Computed values

| Formula | Space group | System | Method | Remark | Result |
|---|---|---|---|---|---|
| GaAlNP(1 1 0) surface | Pmc21 | t_film = 15.2 Å | DFT (LDA) | doubtful: it includes the strain energy of another functional's geometry | E_surf 0.85 J/m^2 |
| silver gold gallium fluoride Ag2AuGaF6 | C2/m | neutral oxygen interstitial defect, 30-atom supercell, elemental reference states | DFT-HSE06 | doubtful: it includes the strain energy of another functional's geometry | E_f 2.45 eV |
| iron boride FeB | Cmcm | iron-site bismuth, sublattice concentration 1/12 | DFT-PBEsol | doubtful: it relaxed to a cell whose proportions differ from the given one's by over 8% | substitution energy E_sub 7.57 eV |
| intermetallic PtAu5Cu6 | Immm | - | DFT-HSE06 | doubtful: it includes the strain energy of another functional's geometry | enthalpy of formation -0.12 eV per atom |
| intermetallic Mn3Fe4(11-20) surface | R3m | t_film = 4.9 Å | DFT-PBEsol | not the ground state; doubtful | E_surf 3.28 J/m^2 |
| Hf3ZrC2N2 | R3m | (11-20) surface, 8.1 Å film | r2SCAN+SOC | - | computed band gap 0.00 eV |
| CdZn4Se3Te2(0 1 0) surface | Imm2 | t_film = 8.4 Å | DFT-HSE06 | - | computed smallest valence-to-conduction band gap at the same k-point 2.128 eV |
| intermetallic TiZnGa | - | (11-20) thin film, t ≈ 8 Å, outermost Ga atoms replaced with Pb | DFT-HSE06 | - | D(E) averaged from about 0.2 eV below to about 0.2 eV above EF 0.352 states/eV per atom |